Calculated properties

| Formula | Space group | Functional | Result |
|---|---|---|---|
| MgK2GeSe3S | #8 | r2SCAN | hole mass (harmonic mean over directions) 0.867 m_e; highest zone-centre vibration of the computed cell 367.4 cm⁻¹; energy of mixing from K2MgGeSe4 and K2MgGeS4 in the I-42m structure 3.494 meV/atom |
| CdRbK3As2 | #160 | MN15-L | hole mass (harmonic mean over directions) 1.855 m_e |
| SrCd3S4 | P4/mmm | AK13 | hole mass (harmonic mean over directions) 1.041 m_e |
| Lu2BaSe4 | #227 | PBEsol | hole mass (harmonic mean over directions) 0.733 m_e; elastic constant C11 47.99 GPa; elastic constant C12 50.18 GPa; elastic constant C44 14.49 GPa |